With PBE (216 sites) and PyCCE, we obtain for a diamond NV⁻ centre in a 0.5% ¹³C nuclear spin bath an A_iso(¹³C, C1) of 119 MHz, a number of nuclear memory qubits per defect of 0.176, a FID time T2* of 3.93 µs and a Hahn-echo coherence time T_2 of 1.93 ms.